Calculated properties

amorphous In-Ga-Zn oxide (In:Ga:Zn = 1:3:2), Zn atom (bonded to 4 O at 1.92 to 2.03 Å), defect-free, quenched sample 6
functional: r2SCAN meta-GGA
remark: such values missed their lab check; a learned potential made the glass
C_Q(⁶⁷Zn): 14.2 MHz
EFG tensor asymmetry: 0.55

gas-phase dissociation Fe(cod) → Fe + cod, cod: 1,5-cyclooctadiene
functional: r²SCAN-D4//ωB97X-D3(BJ)
remark: not checked against measurements
dissociation energy at 0 K: 1.91 eV

dimolybdenum carbide in Pbcn, Zn at an interstitial site
functional: PBEsol on r²SCAN geometries
remark: not checked against measurements
dissolution energy of Zn, referenced to bulk Zn: 4.37 eV

β-silicon nitride in P63/m, Tc replacing Si, charge +1, spin 1, about Cs symmetry, nucleus: Si with 4 N at 1.72 to 1.75 Å, 3.09 Å from the atom with the most spin, mean of 2 alike
functional: DD-PBE0 on HSE06 geometries
local spin population from Voronoi analysis: 0.011 electrons

molybdenum in Im-3m, isolated 1.18 nm thick (111) slab, slab of 13 atomic layers, ordered Cl adlayer (5.8 atoms/nm²) on the top surface
functional: r2SCAN meta-GGA
separation of atomic planes 1 and 2 from the top after relaxation: 0.780 Å
separation of atomic planes 2 and 3 from the top after relaxation: 0.881 Å
separation of atomic planes 3 and 4 from the top after relaxation: 0.849 Å

the aqueous cleavage of the Hf-N bond of HfF3-NH2 (a cluster model of the oxidised surface of a nitride of Hf) by HF2⁻, 3 further explicit waters, etchant at 1 mol/L, a path on which the metal first binds the new group
functional: ωB97M-V/SMD//B3LYP-D4
remark: this method missed its lab check; includes the metal's uptake of water; the metal may hold too few waters
product-complex free energy at 25 °C, referenced to the free reactants: -232.1 kJ/mol

low-density amorphous SiO2, reaction Si-O + H2 → Si-H + H-O of one molecule with one Si-O bond, once the molecule has reacted with one 1.62 Å bond between the attacked Si (bonded to 4 O) and the leaving O (bonded to 2 Si, bond angle 129°), selected for its low transition state
functional: r²SCAN+rVV10
remark: the glass is a bond-switching model
separation between the Si under attack and the departing O: 2.21 Å
Si–H attack distance (target atom to the attacking atom of the molecule): 1.46 Å
distance between the molecule's attacking and transferred hydrogen atoms: 2.42 Å
separation between the departing oxygen and the hydrogen being transferred: 0.97 Å

cubic (zinc-blende) ZnS(110) with H2S adsorbed two-thirds molecularly and one-third dissociatively as SH and H, at one molecule per surface Zn site, band of the S-H stretch of SH bonded to Hf and Zn (2 modes per cell) at the reacting site after the step S-H* + HfCl4 → S-HfCl3* + HCl, 1.2 nm² supercell
functional: DFT (PBEsol)
remark: the product may have lower forms
intensity-weighted average harmonic wavenumber: 2596 cm^-1

free-standing rhombohedral (R3) HfO2(111) slab with 5 cation layers, indexed on a 5.1 × 5.1 × 5.1 Å cell, with 2 × (O replaced by 2 F) on each face per 44 Å² cell, faces named by its polarization as cut
functional: PBEsol on r²SCAN+rVV10 geometries
remark: not checked against measurements; the film left that phase as it relaxed, and what it became depends on the search; rough, as the bare film leaves this phase
reaction energy relative to the bare film per O replaced by 2 F, consuming HF and releasing H2O (negative if favorable): -2.016 eV

single Os adatom on clean NiSi(010) (Pnma setting with b as the shortest axis)
functional: r²SCAN+rVV10
remark: this method missed its lab check on barriers; the thin slab distorts; the surface is metastable, as it has a lower form
minimum activation energy for surface diffusion by hopping: 1.625 eV

gas-phase ion-pair formation e⁻ + Ge(NH2)(dmamp) → Ge(NH2)⁻ + dmamp⁺ (rearranged) + e⁻, dmamp: 1-dimethylamino-2-methyl-2-propoxo
functional: r²SCAN-D4//ωB97X-D3(BJ)
remark: not checked against measurements
thermochemical threshold at 0 K: 8.47 eV

reaction Ru(Me-amd)2(CO)2* → Ru(Me-amd)(CO)2* + Me-amd* on Al-terminated RuAl(100) precovered with 1.9 CH3CH(CH2)CH3 per nm², 1.61 nm² cell, Me-amd: N,N'-dimethylacetamidinate
functional: rev-vdW-DF2
remark: the barrier may be far too high, as the path may not begin at the reactant's lowest pose; DFT didn't follow the whole path
dTS(Ru-N), breaking bond: 2.46 Å
imaginary frequency of the transition state (magnitude, rigid slab): 56 cm^-1
net Bader charge of the adsorbate at the transition state: -1.83 e
ZPE correction to the forward barrier: 0.03 eV

a bilayer of GaSe-type GaInS2 (S-In-Ga-S from the bottom) on ZrS2 in AbC AbbA stacking, sites lettered from the bottom, anions in capitals, strained to a common lattice
functional: r²SCAN+rVV10
remark: not checked against measurements
interlayer distance between facing atomic planes: 3.029 Å
electrostatic potential offset between vacuum plateaus (top minus bottom): 433.5 mV
interlayer shear mode (SM) frequency for rigid layers: 17.3 cm^-1
rigid-layer compressional mode frequency: 33.2 cm^-1
Δne transferred from the lower to the upper layer: -0.12 ×10¹² cm⁻²

ferroelectric Pca2_1 HfO2(001) film sandwiched between Ti-terminated TiN(111) electrodes under short-circuit conditions, 8 cation planes thick, rock-salt TiN strained to fit the film, abrupt single-domain model, polarization counted from cubic fluorite, with 1 O removed for each outermost cation at its top interface, polarized toward the top interface
functional: RPBE on r²SCAN+rVV10 geometries
remark: the same calculation in HSE06 missed its lab check; electrons in the film probably pin an interface's barrier
electron Schottky barrier height with polarization pointing away from the interface: 0.97 eV
Φn (P pointing toward the interface): 0.32 eV
Schottky barrier for holes ΦBp (P away from the contact): 3.56 eV
hole SBH at the interface on the head side of the polarization vector: 4.20 eV

Al5W in P6322, complex of an Al monovacancy and N at an interstitial site, V_Al on Wyckoff 6g
functional: r²SCAN + defect scattering theory
remark: not checked against measurements; only the initial slope, as a whole at.% may add far less; may not be converged with the cell's size; probably only metastable against splitting into two defects
Tr(Δρ0)/(3c) (c → 0): 28.8 μΩ cm per at.%
dρ_0,a/dc (c → 0): 28.0 μΩ cm per at.%
c-axis residual resistivity per atomic percent in the dilute limit: 30.5 μΩ cm per at.%

ordered Mg0.5Zn0.5Se in P-4m2, F at an interstitial site, ordered alloy
functional: r²SCAN+rVV10 with HSE06 band edges + a polaron self-interaction correction
remark: a lower state may be missing; a charge may not be stable
no-phonon line energy for electron trapping by the defect in charge state 0: 2.16 eV
lattice reorganization energy λ (e⁻ capture, initial q = 0): 1.21 eV
mean phonon energy of the q → q − 1 electron-capture transition with q = 0: 19 meV
lower limit on the Huang–Rhys factor for electron capture by a center of charge 0: 63.4
classical energy barrier to non-radiative electron capture by the defect in charge state 0: 0.19 eV
emission FWHM at 300 K for electron capture in charge state 0: 0.60 eV

chlorine-terminated silicon (100) in the 2×1 reconstruction (one Cl at each end of every dimer), one impact of a neutral 75 eV Ar atom, normal incidence, aimed 0.1 Å from the highest Si atom, on a line passing 0.75 Å from an Cl 1.9 Å above the top and 0.10 Å from an Si at the top, slab at 0 K, at the moment of greatest force on the projectile
functional: r²SCAN molecular dynamics
remark: one trajectory, not a mean
force felt by the impacting particle: 70.2 eV/Å
distance r from the incident particle to the nearest Cl atom: 1.35 Å
vertical distance of the projectile below the host's top atom (negative above it): -2.80 Å
kinetic energy (KE) of the impinging particle: 41.59 eV

amorphous SiO2 on an amorphous InGaZnO4 substrate (structural model 2), Si atom (bonded to 4 O at 1.57 to 1.78 Å; 1.9 Å from the defect's centre; 5.1 Å into the amorphous SiO2 from the interface) at an O vacancy (charge +2; 5.7 Å into the amorphous SiO2 from the interface) in a stack
functional: HSE06 hybrid DFT
remark: one small model of the interface; atoms move off their sites
net charge on Si from ground-state IAO population analysis: 1.85 e

In2O3 (amorphous), O atom (bonded to 3 In at 2.04 to 2.20 Å), quenched structure 6, no defects
functional: r2SCAN meta-GGA
remark: such values missed their lab check; a learned potential made the glass
¹⁷O quadrupole coupling C_Q (eQV_zz/h): 4.53 MHz
EFG tensor asymmetry: 0.80

Ta-for-Ti substitution at the (113) twin boundary of C54-TiSi2, 1.4 solute atoms per nm², axes named a < b < c
functional: PBEsol + Landauer transport
remark: the same calculation in r2SCAN missed its lab check on pure metals' clean boundaries; the solute hardly binds there; the solute's site lies off the boundary plane; may not be converged
added area-specific resistance vs. the undoped boundary: 0.090 fΩ m²
specific resistance: 1.75 fΩ m²
electron reflection coefficient R (mean): 51.2 %
Landauer conductance per unit area: 0.2929 ×10¹⁵ S/m²

tungsten in Im-3m, zirconium atoms randomly occupying tungsten lattice sites, 3.0 defects per 100 lattice sites
functional: DFT (PBEsol)
electronic density of states at the Fermi energy, N(EF): 0.42 states/(eV atom)

Dy2O3 in Ia-3, Pd on Dy's site, on the 8a site with 6 O neighbours at a mean 2.28 Å
functional: r²SCAN with HSE06 band edges
remark: less sure for a partly filled d or f shell; a charge may not be stable; the host's gap may be too narrow
trap level Et − Ev (1-/2-): 3.96 eV
trap depth Ec − Et (1-/2-): 1.50 eV
trap level Et − Ev (2-/3-): 4.06 eV
trap depth Ec − Et (2-/3-): 1.40 eV

free-standing wurtzite (P6_3mc) AlN(0001) slab with 6 cation layers, 2×2 cell, with 1 × (F⁻ added on the positive face and H⁺ added on the negative face) per 33 Å² cell, faces named by its polarization as cut
functional: PBEsol on r²SCAN+rVV10 geometries
remark: not checked against measurements; the film left that phase as it relaxed, and what it became depends on the search; the bare film is only metastable
HF uptake energy of the bare film, normalised to the number of charge pairs placed on its faces (negative if favourable): -8.114 eV

aluminum antimonide in F-43m, substitutional Fe on the Al site at the Sb-core 30° Shockley partial, Burgers vector 1/6⟨112⟩, line along ⟨110⟩, glide plane (111), core structure: glide set, with its core atoms paired along the line, one defect per 17.5 Å of line
functional: HSE06 on r²SCAN geometries
remark: not checked against measurements; includes the potential of a charged line, which depends on the cell
Fermi level above the bulk VBM at which the defect at the core changes between charge states 0 and -1: 0.21 eV